Relaxed structures from a DFT study of these cases:
- WOCl4 adsorbed on a full inhibitor layer of aniline (bound by aniline → C6H6N* + ½ H2; 4.5 per nm²) on bare TiN(100)
- the reaction [C6H6N]* + WOCl4 → Cl* + [C6H6N]WOCl3 at a full inhibitor layer of aniline (bound by aniline → C6H6N* + ½ H2; 4.5 per nm²) on bare TiN(100)
- WOCl4 adsorbed on a full inhibitor layer of aniline (bound by aniline → C6H6N* + ½ H2; 4.5 per nm²), less one molecule per cell, on bare TiN(100)
- the reaction [C6H5N]H* + WOCl4 → [C6H5N]WOCl3* + HCl at a full inhibitor layer of aniline (bound by aniline → C6H6N* + ½ H2; 4.5 per nm²), less one molecule per cell, on bare TiN(100)

They can include metastable forms and reference structures, such as a clean host or a free molecule. Learned potentials proposed many of the starting structures, and made any amorphous part.

A slab (C48Cl4H48N88OTi80W, net moment 1.1 μB), relaxed in r2SCAN+rVV10 with the first 80 atoms held:
270
Lattice="13.3585 0 0 0 13.3585 0 0 0 30" pbc="T T F"
N 0 0 6
N 6.679 0 6
Ti 4.676 0.668 6
Ti 11.355 0.668 6
N 2.672 1.336 6
N 9.351 1.336 6
Ti 0.668 2.004 6
Ti 7.347 2.004 6
N 5.343 2.672 6
N 12.023 2.672 6
Ti 3.34 3.34 6
Ti 10.019 3.34 6
N 1.336 4.008 6
N 8.015 4.008 6
Ti 6.011 4.676 6
Ti 12.691 4.676 6
N 4.008 5.343 6
N 10.687 5.343 6
Ti 2.004 6.011 6
Ti 8.683 6.011 6
N 0 6.679 6
N 6.679 6.679 6
Ti 4.676 7.347 6
Ti 11.355 7.347 6
N 2.672 8.015 6
N 9.351 8.015 6
Ti 0.668 8.683 6
Ti 7.347 8.683 6
N 5.343 9.351 6
N 12.023 9.351 6
Ti 3.34 10.019 6
Ti 10.019 10.019 6
N 1.336 10.687 6
N 8.015 10.687 6
Ti 6.011 11.355 6
Ti 12.691 11.355 6
N 4.008 12.023 6
N 10.687 12.023 6
Ti 2.004 12.691 6
Ti 8.683 12.691 6
Ti 0 0 8.112
Ti 6.679 0 8.112
N 4.676 0.668 8.112
N 11.355 0.668 8.112
Ti 2.672 1.336 8.112
Ti 9.351 1.336 8.112
N 0.668 2.004 8.112
N 7.347 2.004 8.112
Ti 5.343 2.672 8.112
Ti 12.023 2.672 8.112
N 3.34 3.34 8.112
N 10.019 3.34 8.112
Ti 1.336 4.008 8.112
Ti 8.015 4.008 8.112
N 6.011 4.676 8.112
N 12.691 4.676 8.112
Ti 4.008 5.343 8.112
Ti 10.687 5.343 8.112
N 2.004 6.011 8.112
N 8.683 6.011 8.112
Ti 0 6.679 8.112
Ti 6.679 6.679 8.112
N 4.676 7.347 8.112
N 11.355 7.347 8.112
Ti 2.672 8.015 8.112
Ti 9.351 8.015 8.112
N 0.668 8.683 8.112
N 7.347 8.683 8.112
Ti 5.343 9.351 8.112
Ti 12.023 9.351 8.112
N 3.34 10.019 8.112
N 10.019 10.019 8.112
Ti 1.336 10.687 8.112
Ti 8.015 10.687 8.112
N 6.011 11.355 8.112
N 12.691 11.355 8.112
Ti 4.008 12.023 8.112
Ti 10.687 12.023 8.112
N 2.004 12.691 8.112
N 8.683 12.691 8.112
N 6.683 0.003 10.241
Ti 11.363 0.627 10.223
Ti 4.682 0.655 10.194
N 2.668 1.335 10.229
N 9.354 1.329 10.229
Ti 0.657 2.018 10.236
Ti 7.344 1.998 10.215
N 5.338 2.681 10.23
N 12.01 2.673 10.245
Ti 3.313 3.356 10.228
Ti 10.003 3.359 10.227
Ti 6.052 4.694 10.233
Ti 12.719 4.685 10.24
N 10.679 5.347 10.243
Ti 1.962 6.013 10.244
Ti 8.63 5.997 10.235
Ti 4.713 7.327 10.248
Ti 11.382 7.328 10.23
N 2.684 8.005 10.239
Ti 0.678 8.68 10.238
Ti 7.356 8.686 10.23
N 5.341 9.357 10.244
N 12.018 9.352 10.25
Ti 3.309 10.023 10.219
Ti 10.009 10.071 10.227
Ti 6.06 11.369 10.218
Ti 12.709 11.357 10.242
N 4.007 12.017 10.235
Ti 1.969 12.683 10.219
Ti 8.676 12.666 10.232
N -0.001 0.006 10.265
N 1.333 4.008 10.269
N 8.013 4 10.26
N 4.005 5.346 10.256
N -0.001 6.683 10.265
N 6.679 6.689 10.271
N 9.363 8.016 10.254
N 1.333 10.682 10.251
N 8.023 10.682 10.251
N 10.693 12.02 10.26
N 4.655 0.665 12.243
Ti 9.335 1.33 12.204
Ti 5.343 2.656 12.204
Ti 10.675 5.349 12.239
Ti 2.664 8.015 12.237
Ti 9.349 8.028 12.234
Ti 12.042 9.347 12.239
Ti 5.358 9.354 12.226
Ti 3.987 12.024 12.222
N 11.336 0.662 12.264
Ti 2.692 1.35 12.273
N 0.67 2.015 12.3
N 7.336 1.984 12.297
Ti 12.005 2.674 12.324
N 3.347 3.342 12.305
N 9.989 3.339 12.312
N 5.995 4.666 12.338
Ti 4.012 5.343 12.258
N 8.693 6.009 12.342
N 11.332 7.35 12.338
N 0.677 8.683 12.331
N 7.356 8.704 12.308
N 3.358 10.014 12.328
N 12.71 11.34 12.318
N 5.998 11.365 12.312
N 2.014 12.687 12.305
N 8.688 12.709 12.302
Ti 0.023 0.014 12.374
Ti 1.334 3.984 12.422
N 12.679 4.681 12.351
N 2.015 6.01 12.373
N 4.686 7.352 12.405
N 10.05 10.022 12.363
Ti 1.363 10.689 12.544
Ti 8.041 10.695 12.534
Ti 6.627 13.348 12.487
Ti 8.011 3.959 12.556
Ti 6.675 6.718 12.6
Ti 13.329 6.67 12.569
Ti 10.735 12.032 12.613
H 3.846 3.923 14.326
N 6.406 0.14 14.425
H 9.111 1.405 14.423
H 2.838 8.46 14.356
O 0.288 0.354 14.489
N 7.846 3.78 14.545
H 11.206 5.078 14.482
H 7.945 6.242 14.516
N 7.047 6.725 14.537
N 13.249 6.834 14.522
N 1.395 10.745 14.495
N 8.016 10.833 14.46
N 11.045 12.384 14.506
H 11.061 0.046 14.556
H 5.161 11.122 14.563
H 6.875 0.993 14.721
Cl 3.11 1.277 14.714
Cl 11.772 2.494 14.661
H 9.324 8.517 14.651
H 7.608 11.746 14.671
N 1.223 3.656 14.798
H 7.253 4.541 14.867
H 0.639 7.444 14.855
H 0.962 11.598 14.85
H 0.337 4.114 15.023
H 11.576 9.818 15.186
C 3.563 4.266 15.313
C 2.452 8.718 15.34
C 8.773 1.698 15.413
W 0.905 1.612 15.543
C 11.421 5.517 15.452
C 1.77 9.934 15.529
C 5.109 11.718 15.469
C 5.72 12.979 15.504
C 8.105 2.916 15.593
C 12.488 6.419 15.588
H 5.373 8.6 15.557
C 9.113 9.006 15.602
C 8.437 10.232 15.614
C 2.216 4.214 15.68
C 11.478 11.904 15.726
H 5.57 4.629 15.905
C 6.79 7.015 15.866
C 11.69 10.546 15.984
C 4.541 4.612 16.227
H 3.324 6.974 16.206
H 9.419 13.203 16.231
C 5.897 7.999 16.294
C 8.991 0.81 16.449
H 10.008 4.242 16.413
C 2.793 7.895 16.399
H 8.298 5.652 16.535
H 11.564 0.507 16.598
C 10.756 5.01 16.557
H 4.1 10.204 16.568
C 4.545 11.184 16.615
C 5.667 0.344 16.708
H 6.078 1.344 16.729
H 10.049 7.467 16.734
C 9.522 8.408 16.774
C 11.688 12.81 16.784
C 7.698 3.192 16.92
C 7.512 6.322 16.854
C 12.799 6.84 16.898
C 1.503 10.306 16.859
C 8.194 10.838 16.863
H 7.647 11.773 16.896
C 1.881 4.624 16.976
H 0.264 7.528 17.036
H 1.026 11.259 17.038
H 7.134 4.086 17.125
Cl 1.85 0.427 17.283
H 0.846 4.653 17.274
C 11.975 10.122 17.27
Cl 13.009 2.497 17.36
C 4.21 4.913 17.542
H 12.095 9.066 17.454
C 5.721 8.238 17.65
C 2.489 8.273 17.702
C 8.656 1.142 17.754
C 11.085 5.427 17.84
C 4.557 11.881 17.816
C 5.11 13.156 17.848
C 2.87 4.936 17.9
C 1.855 9.492 17.918
C 8.011 2.352 17.976
C 12.11 6.356 17.996
H 5.061 9.031 17.966
C 9.276 9.016 17.998
C 8.613 10.236 18.034
C 11.987 12.379 18.063
C 7.292 6.522 18.201
H 4.983 5.158 18.258
C 12.101 11.021 18.323
H 2.768 7.633 18.529
H 8.864 0.452 18.562
C 6.384 7.489 18.614
H 10.573 5.009 18.697
H 4.109 11.448 18.702
H 5.093 0.381 18.762
H 12.134 13.116 18.845
H 2.577 5.197 18.91
H 7.873 5.959 18.925
H 9.603 8.537 18.913
H 1.627 9.818 18.927
H 7.696 2.631 18.976
H 12.394 6.696 18.987
H 8.41 10.721 18.982
H 12.312 10.662 19.324
H 6.226 7.691 19.666

A slab (C42ClH42N87Ti80), relaxed in r2SCAN+rVV10 with the first 80 atoms held:
252
Lattice="13.3585 0 0 0 13.3585 0 0 0 30" pbc="T T F"
N 0 0 6
N 6.679 0 6
Ti 4.676 0.668 6
Ti 11.355 0.668 6
N 2.672 1.336 6
N 9.351 1.336 6
Ti 0.668 2.004 6
Ti 7.347 2.004 6
N 5.343 2.672 6
N 12.023 2.672 6
Ti 3.34 3.34 6
Ti 10.019 3.34 6
N 1.336 4.008 6
N 8.015 4.008 6
Ti 6.011 4.676 6
Ti 12.691 4.676 6
N 4.008 5.343 6
N 10.687 5.343 6
Ti 2.004 6.011 6
Ti 8.683 6.011 6
N 0 6.679 6
N 6.679 6.679 6
Ti 4.676 7.347 6
Ti 11.355 7.347 6
N 2.672 8.015 6
N 9.351 8.015 6
Ti 0.668 8.683 6
Ti 7.347 8.683 6
N 5.343 9.351 6
N 12.023 9.351 6
Ti 3.34 10.019 6
Ti 10.019 10.019 6
N 1.336 10.687 6
N 8.015 10.687 6
Ti 6.011 11.355 6
Ti 12.691 11.355 6
N 4.008 12.023 6
N 10.687 12.023 6
Ti 2.004 12.691 6
Ti 8.683 12.691 6
Ti 0 0 8.112
Ti 6.679 0 8.112
N 4.676 0.668 8.112
N 11.355 0.668 8.112
Ti 2.672 1.336 8.112
Ti 9.351 1.336 8.112
N 0.668 2.004 8.112
N 7.347 2.004 8.112
Ti 5.343 2.672 8.112
Ti 12.023 2.672 8.112
N 3.34 3.34 8.112
N 10.019 3.34 8.112
Ti 1.336 4.008 8.112
Ti 8.015 4.008 8.112
N 6.011 4.676 8.112
N 12.691 4.676 8.112
Ti 4.008 5.343 8.112
Ti 10.687 5.343 8.112
N 2.004 6.011 8.112
N 8.683 6.011 8.112
Ti 0 6.679 8.112
Ti 6.679 6.679 8.112
N 4.676 7.347 8.112
N 11.355 7.347 8.112
Ti 2.672 8.015 8.112
Ti 9.351 8.015 8.112
N 0.668 8.683 8.112
N 7.347 8.683 8.112
Ti 5.343 9.351 8.112
Ti 12.023 9.351 8.112
N 3.34 10.019 8.112
N 10.019 10.019 8.112
Ti 1.336 10.687 8.112
Ti 8.015 10.687 8.112
N 6.011 11.355 8.112
N 12.691 11.355 8.112
Ti 4.008 12.023 8.112
Ti 10.687 12.023 8.112
N 2.004 12.691 8.112
N 8.683 12.691 8.112
N 0.001 -0.001 10.242
N 6.687 0.003 10.248
Ti 4.69 0.649 10.2
Ti 11.346 0.648 10.222
N 2.67 1.331 10.246
N 9.351 1.333 10.25
Ti 0.644 2.009 10.219
Ti 7.349 2.002 10.218
N 5.346 2.68 10.228
Ti 3.342 3.339 10.233
N 1.334 4.009 10.238
Ti 6.054 4.698 10.221
Ti 12.683 4.677 10.233
N 4.004 5.346 10.243
Ti 1.96 6.036 10.222
Ti 8.646 5.999 10.243
Ti 4.703 7.339 10.232
Ti 11.383 7.32 10.235
N 2.679 8.011 10.231
Ti 0.678 8.678 10.228
Ti 7.355 8.692 10.234
N 12.014 9.35 10.246
N 5.339 9.36 10.239
Ti 3.309 10.022 10.229
Ti 10.003 10.068 10.233
Ti 12.705 11.348 10.23
Ti 6.051 11.366 10.23
N 4.014 12.015 10.245
Ti 1.997 12.674 10.233
Ti 8.677 12.665 10.236
N 12.013 2.67 10.27
Ti 10.019 3.358 10.252
N 8.02 4.001 10.265
N 10.674 5.346 10.256
N 6.682 6.694 10.258
N 13.353 6.676 10.254
N 9.363 8.018 10.25
N 1.334 10.681 10.259
N 8.02 10.684 10.259
N 10.693 12.024 10.268
Ti 9.348 1.347 12.24
Ti 5.326 2.661 12.212
Ti 1.337 4.007 12.232
Ti 4.011 5.338 12.223
Ti 9.347 8.031 12.226
Ti 5.353 9.36 12.221
Ti 12.043 9.353 12.235
Ti 0.019 13.355 12.239
N 4.663 0.672 12.254
N 11.352 0.677 12.278
Ti 2.68 1.352 12.255
N 0.695 1.997 12.309
N 7.35 1.985 12.274
N 5.985 4.681 12.301
N 12.682 4.66 12.312
Ti 10.678 5.323 12.294
N 2.002 6.002 12.349
N 4.67 7.353 12.349
N 11.346 7.363 12.328
Ti 2.643 7.99 12.27
N 0.658 8.657 12.3
N 7.354 8.703 12.332
N 3.356 10.028 12.317
N 12.718 11.333 12.308
N 6 11.36 12.327
Ti 3.997 12.041 12.264
N 8.684 12.711 12.328
Ti 6.668 0.001 12.447
Ti 12.044 2.656 12.442
N 3.341 3.347 12.388
N 10.008 3.337 12.383
N 8.683 6.022 12.358
N 10.042 10.023 12.376
N 2.01 12.691 12.375
Ti 7.978 3.989 12.486
Ti 6.663 6.72 12.548
Ti 1.359 10.667 12.509
Ti 13.33 6.673 12.558
Ti 8.032 10.689 12.581
Ti 10.731 12.042 12.557
H 3.368 8.629 14.052
H 10.586 6.502 14.289
N 6.43 0.216 14.439
N 7.485 3.802 14.455
N 13.249 6.499 14.51
N 6.691 6.691 14.506
N 1.305 10.339 14.481
N 7.978 10.87 14.505
N 11.146 12.415 14.463
H 11.284 0.057 14.602
H 6.588 4.242 14.637
H 6.929 1.054 14.732
H 9.686 2.316 14.657
H 7.615 11.822 14.652
Cl 12.299 2.401 14.785
H 7.289 5.903 14.751
C 2.634 8.318 14.794
H 5.749 9.171 14.805
H 11.035 9.779 14.832
C 5.146 0.217 14.947
H 4.893 2.362 14.911
H 0.803 6.597 14.949
H 8.702 8.337 14.973
H 0.674 10.943 15.005
C 4.404 1.409 15.111
C 10.97 5.89 15.101
H 3.682 6.491 15.185
H 5.071 11.45 15.161
C 4.492 12.366 15.228
C 1.729 9.304 15.256
C 12.352 5.929 15.379
C 3.076 1.387 15.518
C 8.965 2.163 15.454
C 7.806 2.96 15.49
H 2.526 2.318 15.617
C 2.954 7.199 15.566
C 11.521 11.732 15.595
H 9.025 5.274 15.721
C 6.169 7.241 15.656
C 5.673 8.55 15.698
C 8.267 10.308 15.723
C 11.41 10.334 15.688
C 3.189 12.36 15.722
C 2.459 0.177 15.839
C 8.64 8.965 15.86
C 10.077 5.278 15.971
H 2.752 11.421 16.022
H 1.435 0.159 16.193
H 10.16 0.7 16.447
C 9.264 1.301 16.496
C 6.979 2.852 16.631
C 12.774 5.344 16.589
C 1.315 9.176 16.6
H 12.173 0.134 16.658
H 6.072 3.445 16.681
C 12.007 12.422 16.728
H 0.471 5.355 16.828
C 2.419 7.034 16.829
H 7.861 12.126 16.793
H 6.605 5.514 16.864
C 6.178 6.511 16.86
H 11.531 8.603 16.926
C 5.209 9.103 16.881
C 11.644 9.679 16.883
H 4.86 10.128 16.895
C 8.145 11.084 16.892
H 0.727 9.972 17.033
C 10.516 4.683 17.144
C 8.84 8.411 17.112
H 9.111 7.365 17.195
C 11.875 4.735 17.445
H 2.675 6.17 17.428
C 1.634 8.067 17.353
C 8.44 1.206 17.611
C 7.294 1.994 17.67
H 9.817 4.183 17.802
C 12.219 11.759 17.928
C 5.701 7.062 18.036
C 12.009 10.388 18.024
C 5.211 8.363 18.056
C 8.364 10.527 18.138
C 8.702 9.183 18.26
H 8.69 0.528 18.417
H 12.243 4.276 18.356
H 1.273 8.005 18.374
H 6.633 1.933 18.526
H 12.55 12.322 18.793
H 5.733 6.477 18.948
H 4.849 8.803 18.977
H 12.16 9.87 18.964
H 8.26 11.144 19.024
H 8.86 8.74 19.236

A molecule (C6Cl3H6NOW), relaxed in r2SCAN+rVV10:
18
C6Cl3H6NOW
N -0.656 -0.814 -1.01
C -0.362 0.225 -0.156
C 0.737 0.145 0.713
C 1.023 1.198 1.563
C 0.228 2.34 1.565
C -0.864 2.425 0.705
C -1.161 1.38 -0.149
H -1.477 -0.632 -1.577
H 1.362 -0.74 0.72
H 1.872 1.127 2.231
H 0.458 3.16 2.233
H -1.484 3.312 0.702
H -2.01 1.443 -0.82
W 0.178 -2.557 -1.365
O -0.907 -3.045 -2.545
Cl 1.636 -4.36 -1.257
Cl 1.949 -1.399 -2.287
Cl -0.523 -3.208 0.733

A slab (C42Cl4H42N87OTi80W), relaxed in r2SCAN+rVV10 with the first 80 atoms held:
257
Lattice="13.3585 0 0 0 13.3585 0 0 0 27.5" pbc="T T F"
N 0 0 6
N 6.679 0 6
Ti 4.676 0.668 6
Ti 11.355 0.668 6
N 2.672 1.336 6
N 9.351 1.336 6
Ti 0.668 2.004 6
Ti 7.347 2.004 6
N 5.343 2.672 6
N 12.023 2.672 6
Ti 3.34 3.34 6
Ti 10.019 3.34 6
N 1.336 4.008 6
N 8.015 4.008 6
Ti 6.011 4.676 6
Ti 12.691 4.676 6
N 4.008 5.343 6
N 10.687 5.343 6
Ti 2.004 6.011 6
Ti 8.683 6.011 6
N 0 6.679 6
N 6.679 6.679 6
Ti 4.676 7.347 6
Ti 11.355 7.347 6
N 2.672 8.015 6
N 9.351 8.015 6
Ti 0.668 8.683 6
Ti 7.347 8.683 6
N 5.343 9.351 6
N 12.023 9.351 6
Ti 3.34 10.019 6
Ti 10.019 10.019 6
N 1.336 10.687 6
N 8.015 10.687 6
Ti 6.011 11.355 6
Ti 12.691 11.355 6
N 4.008 12.023 6
N 10.687 12.023 6
Ti 2.004 12.691 6
Ti 8.683 12.691 6
Ti 0 0 8.112
Ti 6.679 0 8.112
N 4.676 0.668 8.112
N 11.355 0.668 8.112
Ti 2.672 1.336 8.112
Ti 9.351 1.336 8.112
N 0.668 2.004 8.112
N 7.347 2.004 8.112
Ti 5.343 2.672 8.112
Ti 12.023 2.672 8.112
N 3.34 3.34 8.112
N 10.019 3.34 8.112
Ti 1.336 4.008 8.112
Ti 8.015 4.008 8.112
N 6.011 4.676 8.112
N 12.691 4.676 8.112
Ti 4.008 5.343 8.112
Ti 10.687 5.343 8.112
N 2.004 6.011 8.112
N 8.683 6.011 8.112
Ti 0 6.679 8.112
Ti 6.679 6.679 8.112
N 4.676 7.347 8.112
N 11.355 7.347 8.112
Ti 2.672 8.015 8.112
Ti 9.351 8.015 8.112
N 0.668 8.683 8.112
N 7.347 8.683 8.112
Ti 5.343 9.351 8.112
Ti 12.023 9.351 8.112
N 3.34 10.019 8.112
N 10.019 10.019 8.112
Ti 1.336 10.687 8.112
Ti 8.015 10.687 8.112
N 6.011 11.355 8.112
N 12.691 11.355 8.112
Ti 4.008 12.023 8.112
Ti 10.687 12.023 8.112
N 2.004 12.691 8.112
N 8.683 12.691 8.112
Ti 4.707 0.647 10.218
N 2.679 1.332 10.243
Ti 0.656 2.01 10.213
Ti 7.361 2.017 10.237
N 5.338 2.679 10.243
Ti 10.001 3.337 10.232
Ti 3.306 3.363 10.223
N 1.339 4.003 10.248
Ti 6.05 4.689 10.218
Ti 12.733 4.667 10.234
N 4.009 5.341 10.239
N 10.686 5.341 10.248
Ti 1.965 6.003 10.212
Ti 8.635 5.995 10.222
N 13.356 6.677 10.248
Ti 4.706 7.32 10.207
Ti 11.381 7.332 10.212
N 2.68 8.008 10.231
N 9.358 8.009 10.247
Ti 0.667 8.677 10.21
Ti 7.348 8.672 10.219
N 5.337 9.358 10.237
N 12.013 9.356 10.237
Ti 3.312 10.035 10.225
Ti 9.989 10.056 10.228
N 1.335 10.678 10.249
Ti 6.059 11.365 10.212
Ti 12.719 11.365 10.23
N 4.012 12.019 10.239
Ti 1.98 12.674 10.211
N 6.683 0.009 10.258
N 13.35 0.006 10.272
N 9.361 1.331 10.272
N 12.019 2.681 10.25
N 8.016 4.006 10.26
N 6.679 6.683 10.253
N 8.016 10.687 10.255
N 10.688 12.027 10.274
Ti 8.663 12.702 10.254
Ti 11.364 0.659 10.378
Ti 2.693 1.347 12.222
Ti 5.349 2.674 12.222
Ti 4.01 5.339 12.245
Ti 10.693 5.35 12.223
Ti 2.672 8.02 12.205
Ti 9.345 8.019 12.235
Ti 5.344 9.35 12.219
Ti 12.034 9.326 12.216
Ti 3.995 12.005 12.239
N 4.658 0.675 12.333
N 0.7 1.994 12.257
N 7.33 2.039 12.35
N 3.347 3.34 12.335
N 10.022 3.362 12.304
N 5.981 4.683 12.336
N 12.704 4.71 12.339
N 2.03 6.026 12.3
N 8.689 6.03 12.336
N 11.335 7.346 12.33
N 4.653 7.364 12.288
N 0.675 8.651 12.269
N 7.348 8.665 12.283
N 10.015 10 12.322
N 5.988 11.337 12.315
N 12.7 11.34 12.298
N 2.05 12.674 12.284
N 8.673 12.686 12.325
Ti 0.04 0.006 12.444
N 11.349 0.673 12.428
Ti 9.275 1.387 12.355
Ti 12.05 2.668 12.391
N 3.335 10.009 12.373
Ti 10.695 11.976 12.393
Ti 1.373 4.002 12.549
Ti 13.349 6.689 12.536
Ti 1.34 10.642 12.517
Ti 8.008 10.661 12.53
Ti 6.624 13.335 12.508
Ti 7.992 4.05 12.612
Ti 6.622 6.722 12.551
H 3.786 6.326 14.202
O 12.053 2.602 14.388
H 10.004 8.892 14.424
N 0.966 10.515 14.443
W 11.668 0.85 14.524
N 1.304 3.835 14.462
N 8.099 4.331 14.534
H 8.631 5.2 14.549
N 0.046 6.937 14.488
N 6.431 6.916 14.495
N 7.815 10.444 14.47
H 3.948 12.708 14.488
N 6.598 13.268 14.456
H 3.725 2.677 14.628
H 11.61 4.949 14.552
H 0.093 11.005 14.622
H 0.401 4.22 14.741
Cl 0.539 0.147 14.816
H 7.545 0.113 14.772
Cl 9.338 1.397 14.8
H 0.679 7.687 14.762
H 3.219 9.119 14.784
H 7.068 11.045 14.809
H 7.259 7.323 14.931
Cl 10.867 11.825 14.853
C 4.211 6.136 15.184
C 9.415 8.826 15.337
C 4.483 12.526 15.421
H 6.477 2.369 15.453
C 3.106 2.569 15.512
C 1.829 3.148 15.536
C 11.912 5.324 15.525
C 5.534 6.522 15.467
C 8.274 9.641 15.481
C 5.844 12.865 15.528
C 12.876 6.343 15.61
C 1.442 10.006 15.625
C 2.644 9.281 15.692
C 7.811 4.015 15.847
H 2.316 5.517 15.927
C 6.958 2.968 16.221
C 3.34 5.736 16.187
H 10.832 7.535 16.287
C 9.927 8.113 16.415
H 2.69 11.981 16.445
C 3.75 12.168 16.54
H 4.596 1.515 16.599
C 3.612 1.951 16.641
H 10.743 3.865 16.552
H 9.031 5.616 16.591
C 1.087 3.058 16.725
H 0.09 3.473 16.75
C 11.421 4.701 16.66
C 7.63 9.63 16.736
C 5.916 6.503 16.822
C 0.75 10.259 16.829
H 13.177 10.816 16.792
C 6.437 12.792 16.806
Cl 11.654 0.936 16.905
C 8.404 4.777 16.868
C 13.306 6.726 16.897
H 4.099 8.342 16.94
C 3.153 8.868 16.912
H 6.722 10.209 16.858
H 7.488 13.045 16.906
H 0.706 7.493 16.99
H 6.912 6.834 17.078
C 3.765 5.646 17.503
C 6.754 2.689 17.565
C 9.313 8.167 17.659
C 2.878 1.882 17.818
H 6.104 1.875 17.849
C 1.602 2.435 17.846
C 5.064 6.043 17.81
C 8.152 8.925 17.803
C 4.35 12.1 17.791
C 11.825 5.115 17.924
C 5.698 12.418 17.915
C 12.773 6.131 18.028
C 1.267 9.836 18.041
C 2.473 9.139 18.094
C 8.208 4.483 18.203
H 3.087 5.296 18.271
H 9.735 7.624 18.496
C 7.38 3.427 18.563
H 3.293 1.394 18.69
H 0.994 2.375 18.741
H 3.762 11.82 18.655
H 11.437 4.622 18.807
H 5.42 6.004 18.833
H 7.639 8.959 18.759
H 6.184 12.375 18.884
H 8.692 5.091 18.959
H 13.122 6.454 19.003
H 2.882 8.812 19.043
H 0.721 10.052 18.953
H 7.214 3.184 19.605
